When a neutral P vacancy in NbPS (space group Immm) (30-atom cell) is calculated with DFT (PBE) (remark: doubtful), the D(E) averaged from about 0.4 eV below to about 0.4 eV above EF is 0.503 states/eV per atom.
When the neutral indium vacancy (site 6 of 6) in In6AlP2As5 (space group #1) (supercell of 28 atoms) is calculated with r2SCAN+rVV10 (remark: doubtful: the moment doesn't fit the electron count, so bands are partly filled on this k-mesh), the net magnetic moment of the simulation cell (spin only) is 0.657 μ_B and the largest local spin magnetic moment μ_spin is 0.217 μ_B.
When the (010) surface of Ge3SSeTe (space group #8) (4.0 Å thick film) is calculated with RPBE (remark: doubtful: it includes the strain energy of another functional's geometry), the E_surf is 0.0 J/m2.
When the (10-10) surface of CSi2 (space group #164) (8.3 Å thick film) is calculated with DFT (PBEsol), the workfunction is 4.9 eV.
We ran DFT (r2SCAN) on a neutral magnesium antisite on the zinc site (site 2 of 2) in MgZn2O3 (space group #157) (36-atom cell, chemical potentials of the pure elements) (remark: doubtful: it includes the strain energy of another functional's geometry) and found that its energy of formation is -2.5 eV.
We ran WC on chlorine incorporated on the sulfur sublattice (site 2 of 7) in Hf4S7O (space group #1) (14.3% Cl substitution) and found that its calculated largest gap near EF is 0.977 eV and its calculated energy separation between the highest filled and lowest empty states is 0.000 eV.
We ran DFT (PBEsol) on the neutral oxygen vacancy (next to 3 Ga) in ordered InGa0.5Al0.5O3 (space group #187) (30-atom cell, chemical potentials of the pure elements) and found that its energy of formation is 4.4 eV.
We ran RPBE on the (11-20) surface of ZrNbBSi (space group #160) (6.8 Å thick film) and found that its workfunction is 3.9 eV.
When the (11-20) surface of ordered AlAs0.5Sb0.5 (space group #160) (8.5 Å thick film) is calculated with PET-OMAD-S (machine-learned potential), the E_surf is 0.6 J/m2.
We ran DFT-LDA on GeBiSbSe4 (space group #160) and found that its lowest optical-branch frequency at the BZ center (negative for an imaginary mode) is 47.28 1/cm.
When ordered As2S1.5Se1.5 (space group #8) is calculated with PBE+D3(BJ), the mean atomic volume is 22 Å^3/atom.
When ordered Sn0.25Si0.75O2 (space group #5) is calculated with rigid-ion Morse (force field), the mean atomic volume is 15 Å^3/atom.
We ran DFT (r2SCAN) on iridium oxide (IrO2) (space group #136) and found that its D(E) averaged from about 0.4 eV below to about 0.4 eV above EF is 0.461 states/eV per atom.
We ran MACE-MPA-0 (machine-learned potential) on the (001) surface of CoPtSi2 (space group P21) (4.7 Å film) and found that its E_surf is 0.8 J/m2.
We ran DFT (PBEsol) on the (110) surface of chromium tantalate (CrTaO4) (space group #109) (9.3 Å thick film) and found that its IP is 6.0 eV.
When the (010) surface of ordered Sn0.5Ge0.25Si0.25O2 (space group #35) (9.6 Å thick film) is calculated with rigid-ion Morse (force field), the E_surf is 1.8 J/m2.
We ran DFT (PBEsol) on the (11-20) surface of Cd3SSeTe (space group P3m1) (8.7 Å film) and found that its IP is 5.6 eV.
We ran DFT (PBEsol) on the (010) surface of Na3Ag2Cl5 (space group #71) (11.0 Å thick film) and found that its E_surf is 0.2 J/m2.
When xenotime-type scandium phosphate is calculated with SevenNet-0 (machine-learned potential), the ΔHf is -2.9 eV per atom.
When carbon incorporated on the nitrogen sublattice (next to 3 Mn and 3 Mo) in MgMnMo2N4 (space group #164) (25% C substitution) is calculated with DFT (PBEsol), the D(E) averaged from about 0.4 eV below to about 0.4 eV above EF is 0.329 states/eV per atom, the electron spin polarization in an energy window around EF is -5.69 %, the net magnetic moment of the simulation cell (spin only) is 1.925 μ_B and the largest local spin magnetic moment μ_spin is 1.753 μ_B.
When Nb4AsP3 (space group C2) is calculated with rSCAN (remark: doubtful: it includes the strain energy of another functional's geometry), the ΔHf is -1.0 eV per atom.
We ran DFT (PBEsol) on GeSi2N4 (space group #6) and found that its mean atomic volume is 11 Å^3/atom.
When a neutral S vacancy in PdPt3S4 (space group Fmmm) (24-atom cell) is calculated with hybrid DFT (HSE06), the calculated largest gap near EF is 1.188 eV and the calculated energy separation between the highest filled and lowest empty states is 1.188 eV.
We ran WC on the (100) surface of gamma''-NbNi3 (7.2 Å thick film) (remark: doubtful: it includes the strain energy of another functional's geometry) and found that its E_surf is 2.9 J/m2.